DFT results

AM05 predicts that In₂AsN (space group P-4m2) (remark: doubtful: it includes the strain energy of another functional's geometry) has an alloy formation enthalpy from the F-43m parent compounds InAs and InN of 203.2 meV per atom.